Computed values

[PBE-D3] Mg ZIF with CH3 at position 2 and H at 4 and 5: bulk modulus of elasticity = 5.24 GPa, ε_static = 1.98, density = 0.697 g cm⁻³